Compound	Symmetry	Method	Result
YTe	P-6m2, no. 187	DFT-PBE	formation energy -1.30 eV atom⁻¹
RuCu3Al8	C222, no. 21	DFT (LDA)	unit cell dimension a 4.876 Å; cell length b 8.389 Å; length of lattice vector c 8.477 Å; crystallographic density Dx 4.861 g/cc; mean NN distance 2.500 Å; shortest bond length from Ru to its first coordination sphere 2.438 Å